Computed values

TASK run on an O vacancy near the interface of amorphous Al2O3 on bixbyite In2O3(001), 4.7 Å into the bixbyite In2O3 from interface 1, at a site bonded to 4 In (remark: one site in one model; shallow levels aren't counted) finished: equilibrium charge state (EF at the VBM of bixbyite-phase In₂O₃) = 2 e, charge state of lowest formation energy with EF at the CBM of In₂O₃ in the bixbyite structure = 0.00 e